Computed values

Crystal & Functional & Remark & Result \\
\hline
reaction of adsorbed cyclo[C(CHCH)CHCHCHCHCH] with adsorbed O to adsorbed cyclo[C(CHC)CHCHCHCHCH] and OH on Ru(0001) & harmonic transition-state theory on optB88-vdW//rev-vdW-DF2 & the same calculation in rev-vdW-DF2 missed its lab check on barriers & log₁₀(k1/s⁻¹), forward step, per site with θ = 1 for each adsorbed reactant, T = 200 °C -1.6; log₁₀(k1/s⁻¹), forward step, per site with θ = 1 for each adsorbed reactant, T = 300 °C 1.1; log₁₀(k1/s⁻¹), forward step, per site with θ = 1 for each adsorbed reactant, T = 400 °C 2.9; log10 of the reverse reaction rate per site in s⁻¹ at unit coverages and 300 °C 4.9 \\
*PFO → *PO + *F over Mo(110) & harmonic transition-state theory on optB88-vdW//rev-vdW-DF2 & the same calculation in rev-vdW-DF2 missed its lab check on barriers & log10(kf/s⁻¹) at 200 °C 7.4; log10(kf/s⁻¹) at 300 °C 8.4; log10(kf/s⁻¹) at 400 °C 9.1; log10 of the reverse reaction rate per site in s⁻¹ at unit coverages and 300 °C 0.9 \\